G0W0 with spin-orbit coupling predicts that Mg4TeS3 in R3m has a computed bandgap of 2.8 eV.